DFT results

We ran r²SCAN+rVV10 on butylsilane adsorbed on amorphous Al$_{2}$O$_{3}$ surface with an OH density of 7.2 nm⁻² (1.11 nm² supercell) (remark: includes a surface proton's move; one patch of a glass that a learned potential made; the slab has a lower form) and found that its shortest H–Al distance between the molecule and the surface (H in the molecule, Al in the surface) is 2.62 angstrom and its net molecular charge in the adsorbed state (Bader partitioning) is 0.01 e.